Calculated properties

According to r²SCAN, P at the Σ3 (112)[1-10] symmetric tilt grain boundary in fcc Cu (substituting for Cu, 6.39 solute atoms per nm²) has a nearest-neighbour P–Cu spacing (minimum) of 2.37 Å, a minimum P-P distance of 2.53 Å, a Bader partial charge on the P solute of -0.49 e and a dilation normal to the GB plane relative to the clean GB of 0.15 Å.
According to r²SCAN, P substituting for Cu at the (211) twin boundary in θ-CuAl2 (segregant areal density 2.71 nm^-2) (remark: may include another fault beside the boundary) has a nearest-neighbour P–Cu spacing (minimum) of 2.34 Å, a nearest-neighbour P–Al spacing (minimum) of 2.54 Å, a Bader partial charge on the P solute of -1.78 e and a dilation normal to the GB plane relative to the clean GB of 0.02 Å.